Calculated properties

Calculations on tetragonal GaZnAu2Ba (space group I-4m2, no. 119) with DFT-r2SCAN yield a mean Bader charge on barium atoms of 1.34 e, a mean Bader charge on gold atoms of -1.01 e, a mean Bader charge on zinc atoms of 0.33 e and a mean Bader charge on gallium atoms of 0.34 e. Calculations on orthorhombic SnBa3P4 (space group Pnma, no. 62) with r²SCAN+rVV10 yield a mean Bader charge on barium atoms of 1.33 e, a mean Bader charge on tin atoms of 0.79 e and a mean Bader charge on phosphorus atoms of -1.20 e. Calculations on rhombohedral ZnCaPBr (space group R-3m, no. 166) with r²SCAN+rVV10 yield a mean Bader charge on calcium atoms of 1.49 e, a mean Bader charge on zinc atoms of 0.64 e, a mean Bader charge on phosphorus atoms of -1.36 e and a mean Bader charge on bromine atoms of -0.77 e. With DFT-r2SCAN, we obtain for filled skutterudite SnCo4Sb12 a mean Bader charge on cobalt atoms of -0.20 e, a mean Bader charge on tin atoms of 0.35 e and a mean Bader charge on antimony atoms of 0.04 e. Calculations on AgBi2TeS3 (space group R-3m) with r²SCAN+rVV10 yield a mean Bader charge on silver atoms of 0.43 e, a mean Bader charge on bismuth atoms of 1.23 e, a mean Bader charge on tellurium atoms of -0.33 e and a mean Bader charge on sulfur atoms of -0.86 e. Calculations on monoclinic CrBaKS4 (space group P21/m, no. 11) with r²SCAN+rVV10 yield a mean Bader charge on potassium atoms of 0.85 e, a mean Bader charge on barium atoms of 1.48 e, a mean Bader charge on chromium atoms of 1.34 e and a mean Bader charge on sulfur atoms of -0.92 e. With DFT-r2SCAN, we obtain for tetragonal CuZrHfMg (space group P4mm, no. 99) a mean Bader charge on magnesium atoms of 1.18 e and a mean Bader charge on copper atoms of -1.64 e. With DFT-r2SCAN, we obtain for Hf2Co2Ni (space group Immm) a mean Bader charge on hafnium atoms of 1.47 e, a mean Bader charge on cobalt atoms of -1.11 e and a mean Bader charge on nickel atoms of -0.72 e. With DFT-r2SCAN, we obtain for orthorhombic Al4Pd2La (space group Pnma, no. 62) a mean Bader charge on lanthanum atoms of 1.47 e, a mean Bader charge on palladium atoms of -3.04 e and a mean Bader charge on aluminum atoms of 1.15 e. With r²SCAN+rVV10, we obtain for orthorhombic Rb3TeBr (space group Pnma, no. 62) a mean Bader charge on rubidium atoms of 0.78 e, a mean Bader charge on tellurium atoms of -1.51 e and a mean Bader charge on bromine atoms of -0.84 e. With DFT-r2SCAN, we obtain for orthorhombic AgRb3Ge4 (space group Pmmn, no. 59) a mean Bader charge on rubidium atoms of 0.77 e, a mean Bader charge on silver atoms of -0.31 e and a mean Bader charge on germanium atoms of -0.50 e. With DFT-r2SCAN, we obtain for rhombohedral AlZn2Cu4Sc (space group R-3m, no. 166) a mean Bader charge on scandium atoms of 1.54 e, a mean Bader charge on copper atoms of -0.73 e, a mean Bader charge on zinc atoms of -0.05 e and a mean Bader charge on aluminum atoms of 1.50 e. Calculations on LiNdSn2 (space group Cmcm) with DFT-r2SCAN yield a mean Bader charge on lithium atoms of 0.82 e, a mean Bader charge on neodymium atoms of 1.43 e and a mean Bader charge on tin atoms of -1.13 e. With DFT-r2SCAN, we obtain for rhombohedral SnFe3Ge (space group R-3m, no. 166) a mean Bader charge on iron atoms of 0.12 e, a mean Bader charge on tin atoms of 0.00 e and a mean Bader charge on germanium atoms of -0.37 e. Calculations on CrMoO4 (space group Cmmm) with r²SCAN+U yield a mean Bader charge on chromium atoms of 1.94 e, a mean Bader charge on molybdenum atoms of 2.68 e and a mean Bader charge on oxygen atoms of -1.16 e. Calculations on monoclinic CaAg2TlF8 (space group P2/m, no. 10) with DFT-r2SCAN yield a mean Bader charge on thallium atoms of 1.96 e, a mean Bader charge on silver atoms of 1.08 e, a mean Bader charge on calcium atoms of 1.71 e and a mean Bader charge on fluorine atoms of -0.73 e.